Simulation summary

Calculations on an In atom (bonded to O of the surface) of adsorbed InCp (with a ligand detached from its metal) on bare amorphous InGaZnO4 (coverage 0.86 per nm²) with PBEsol ΔSCF on r2SCAN+rVV10 geometries (remark: not checked against measurements; one small patch, and a learned potential made the glass; partly dissociated, with a bond stretched by over 18%) yield a core-level In 3d5/2 binding-energy shift (relative to In bonded to 5 C in gaseous InCp) of 0.25 eV.

Calculations on an O atom (bonded to 4 In; 3.96 Å from the defect) at an O vacancy (charge +2; the missing O was bonded to 2 In and 2 Zn; nearest metals Zn at 1.8 Å, In at 2.3 Å, In at 2.3 Å, Zn at 2.8 Å and Ga at 3.3 Å) in a-In–Ga–Zn–O with cation ratio In:Ga:Zn = 1:1:2 with LAK on r2SCAN geometries (remark: such values missed their lab check; a learned potential made the glass) yield a C_Q(¹⁷O) of 0.93 MHz.

With HSE06 on r2SCAN geometries, we obtain for an O atom (bonded to 3 In; 3.55 Å from the defect) at interstitial H (charge +1; as a hydroxyl; nearest metals Zn at 2.5 Å, In at 2.8 Å, In at 2.9 Å, In at 3.0 Å and In at 3.0 Å) in amorphous In-Ga-Zn oxide (In:Ga:Zn = 10:1:1) (remark: such values missed their lab check; a learned potential made the glass; the structure isn't a minimum in HSE06; includes a lasting rearrangement of the glass) a C_Q(¹⁷O) of 3.72 MHz.

With r2SCAN, we obtain for interstitial Ir in WC in P-6m2 (remark: not checked against measurements) a heat of solution of Ir from bulk iridium of 11.65 eV.

With HSE06, we obtain for C on N's site next to a vacancy of B in BN in F-43m (charge 0, spin 1, about C3v symmetry, nucleus: N with 4 B at 1.56 to 1.58 Å, 2.47 Å from the atom with the most spin, mean of 3 alike) a net p-electron spin within the atom's projector augmented-wave sphere of 0.026 electrons.

Calculations on a single Cu adatom on Al(111) with Mn in a quarter of its top layer with PBEsol (remark: the same calculation in r2SCAN+rVV10 missed its lab check on metal adatoms; the added element's arrangement is assumed; one such structure, met by chance) yield an adsorption energy from the free atom, once it has entered or rearranged the surface of -4.040 eV.

Calculations on atomic N on NH-precovered Ir(211) (9.1 NH/nm²) (slab area 1.09 × 10⁻¹⁴ cm² per cell) with rev-vdW-DF2 (remark: this method missed its lab check on clean surfaces) yield a formation energy w.r.t. NH3(g) + H2(g) of 1.46 eV and a change in E_ads with respect to the pristine surface (positive = less strongly bound) of 1.26 eV.

Calculations on a C atom (in C2H6O2Sb; bonded to 3 H and C) of the adsorbed product of the step O-Sb(OEt)2* + H2O → O-Sb(OH)(OEt)* + EtOH (earlier: Sb(OEt)3 binds at O-H and loses OEt as EtOH) on SiO2(101) (α-cristobalite, single SiOH: 4.9 nm⁻²) (adsorbate coverage of 0.61 per nm²) with r2SCAN ΔSCF on r2SCAN+rVV10 geometries (remark: not checked against measurements; the product may have lower forms) yield an initial-state part of the C 1s shift (relative to C bonded to 3 H and C in gaseous Sb(OEt)3) of 0.76 eV.

With transition-state theory with Eckart tunneling on PW6B95-D3(BJ)//ωB97X-D3(BJ), we obtain for the gas-phase abstraction Ru(Me-amd)2(CO)2 + CH3 → Ru(CH3NC(CH2)NCH3)(Me-amd)(CO)2 + CH4 (Me-amd: N,N'-dimethylacetamidinate) (remark: not checked against measurements) a log10 of the bimolecular rate constant in cm³/(molecule·s) at 100 °C (high-pressure limit) of -17.0, a log10 of the bimolecular rate constant in cm³/(molecule·s) at 200 °C (high-pressure limit) of -16.3, a log10 of the bimolecular rate constant in cm³/(molecule·s) at 300 °C (high-pressure limit) of -15.8 and a log10 of the bimolecular rate constant in cm³/(molecule·s) at 400 °C (high-pressure limit) of -15.4.

Calculations on an O atom (bonded to 2 Ga and 1 Zn; to 2 Ga and 2 Zn without the defect; 2.72 Å from the defect) at an O vacancy (charge +2; the missing O was bonded to 2 Ga and 2 Zn; nearest metals Zn at 2.1 Å, Ga at 2.5 Å, Zn at 2.5 Å, Ga at 3.3 Å and Ga at 3.3 Å) in amorphous In-Ga-Zn oxide (In:Ga:Zn = 1:3:6) with r2SCAN (remark: such values missed their lab check; a learned potential made the glass; includes a lasting rearrangement of the glass) yield a C_Q(¹⁷O) of -4.11 MHz and an EFG tensor asymmetry of 0.87.

With r2SCAN+rVV10, we obtain for the band of the bend of OH bonded to two Hf (the higher in wavenumber of 2 such; one mode per cell) at the reacting site before the step O-HfCl3* + H2O → O-HfCl2(OH)* + HCl (earlier: HfCl4 binds at O-H and loses Cl as HCl) on hydroxylated m-HfO2(-111) with 2.3 terminal and 2.3 bridging OH groups per nm² (computational cell 1.3 nm² in area) (remark: such values missed their lab check in r2SCAN+rVV10) an ω_harm of 780 cm^-1.

With HSE06, we obtain for a cobalt substitutional (CoC) in cubic diamond (carbon) (charge -2, spin 3/2, about Td symmetry, nucleus: C with 4 C at 1.54 to 1.56 Å, 2.95 Å from the atom with the most spin, mean of 12 alike) an isotropic HFCC for ¹³C of 2.26 MHz, a dipolar ¹³C hyperfine coupling constant T (A∥ = a_iso + 2T) of 0.54 MHz, a Voronoi spin population of the atom of 0.009 electrons, a net s-electron spin within the atom's projector augmented-wave sphere of 0.001 electrons and a net p-electron spin within the atom's projector augmented-wave sphere of 0.005 electrons.

With HSE06, we obtain for a Si vacancy near the Si3N4/Si(111) interface (Si side of interface 1, depth 7.0 Å, site with 4 Si neighbors, EF = E_VBM of Si, Si reference) (remark: one site in one model; not checked against measurements) a ΔHf (q = +2) of 4.20 eV, a ΔHf (q = +1) of 4.09 eV, a ΔHf (q = 0) of 4.02 eV and a ΔHf (q = -1) of 4.84 eV.

Calculations on the gas-phase reaction of VOCl3 with (CH3)2NNH2 giving VO(CH3N(CH3)NH)Cl2 and HCl with ωB97M-V//ωB97X-D3(BJ) yield a κ_Eckart (highest TS, 100 °C) of 1, a κ_Eckart (highest TS, 200 °C) of 1, a κ_Eckart (highest TS, 300 °C) of 1 and a κ_Eckart (highest TS, 400 °C) of 1.

Calculations on Sb adatom on freestanding monolayer 1T-ZrS2 with HSE06 (remark: not checked against measurements) yield a formation energy in the neutral charge state (μ_Sb from bulk Sb) of 1.93 eV.

Calculations on the aqueous conversion of [Cr(NO3)(OH)(H2O)4]⁺ (octahedral, quartet, ligand bound by 1 O) to [Cr(NO3)(OH)(H2O)3]⁺ (octahedral, quartet, ligand bound by 2 O) (balanced by liquid water; ligand, in any protonation state: nitrate) with ωB97M-V/SMD//B3LYP-D4 with no outer waters (remark: not checked against measurements; a structure keeps a stray imaginary mode) yield a standard Gibbs energy change (ΔG°, 25 °C) of 15.2 kJ/mol.